Simulation summary

- CaFeO5Sb (#15): r²SCAN+U (remark: elastically unstable) stiffness matrix element C11 134 GPa, stiffness matrix element C12 73.6 GPa, stiffness matrix element C13 58.1 GPa, stiffness matrix element C22 251 GPa, stiffness matrix element C23 83.5 GPa, stiffness matrix element C33 211 GPa
- AgAuNiO4 (#74): r²SCAN+U stiffness matrix element C11 153 GPa, stiffness matrix element C12 112 GPa, stiffness matrix element C13 113 GPa, stiffness matrix element C22 242 GPa, stiffness matrix element C23 135 GPa, stiffness matrix element C33 154 GPa
- FeNbPtRh (#47): r2SCAN stiffness matrix element C44 145 GPa, stiffness matrix element C55 189 GPa, stiffness matrix element C66 138 GPa
- V2CoRh6 (Fmmm): r2SCAN stiffness matrix element C11 337 GPa, stiffness matrix element C12 199 GPa, stiffness matrix element C13 207 GPa, stiffness matrix element C22 372 GPa, stiffness matrix element C23 185 GPa, stiffness matrix element C33 342 GPa
- Cu4Zn5 (I4/mmm): r2SCAN stiffness matrix element C11 177 GPa, stiffness matrix element C12 80.2 GPa, stiffness matrix element C13 128 GPa, stiffness matrix element C33 134 GPa, stiffness matrix element C44 91.8 GPa, stiffness matrix element C66 43.3 GPa
- Sr8Pd5Au (I-4): r2SCAN stiffness matrix element C11 66.8 GPa, stiffness matrix element C12 17.8 GPa, stiffness matrix element C13 18.1 GPa, stiffness matrix element C33 67.8 GPa, stiffness matrix element C44 9.8 GPa, stiffness matrix element C66 8.9 GPa
- F8SnY2 (#12): r2SCAN stiffness matrix element C44 51.1 GPa, stiffness matrix element C55 41.4 GPa, stiffness matrix element C66 48.5 GPa, stiffness matrix element C15 -33.9 GPa, stiffness matrix element C25 -8.5 GPa, stiffness matrix element C35 -4.5 GPa
- PtSc3Zn2 (#164): r2SCAN stiffness matrix element C11 184 GPa, stiffness matrix element C12 74.5 GPa, stiffness matrix element C13 52.7 GPa, stiffness matrix element C33 201 GPa, stiffness matrix element C44 40.4 GPa, stiffness matrix element C14 22.2 GPa
- CuSb2Sc6 (#189): r2SCAN stiffness matrix element C11 140 GPa, stiffness matrix element C12 46.8 GPa, stiffness matrix element C13 54.1 GPa, stiffness matrix element C33 95.9 GPa, stiffness matrix element C44 52.7 GPa
- Fe4Ni7Rh (#2): r2SCAN stiffness matrix element C45 6.2 GPa, stiffness matrix element C46 -1.6 GPa, stiffness matrix element C56 19.0 GPa
- Ca2Mn9O13 (#2): r²SCAN+U stiffness matrix element C45 -6.4 GPa, stiffness matrix element C46 -0.4 GPa, stiffness matrix element C56 -1.6 GPa
- HgC2NH2I2 (#2): r²SCAN+rVV10 stiffness matrix element C45 1.2 GPa, stiffness matrix element C46 -0.3 GPa, stiffness matrix element C56 2.8 GPa
- C4H8N2OS (#14): r²SCAN+rVV10 stiffness matrix element C46 3.7 GPa
- O10Se2Zn2 (#14): r2SCAN stiffness matrix element C46 1.7 GPa
- Ba3Pd4Sb4 (Pmmm): r²SCAN+rVV10 stiffness matrix element C44 21.5 GPa, stiffness matrix element C55 32.8 GPa, stiffness matrix element C66 31.0 GPa
- BaO14P4Sc2 (#2): r2SCAN stiffness matrix element C24 4.1 GPa, stiffness matrix element C25 4.1 GPa, stiffness matrix element C26 -15.8 GPa, stiffness matrix element C34 -1.1 GPa, stiffness matrix element C35 3.7 GPa, stiffness matrix element C36 -3.0 GPa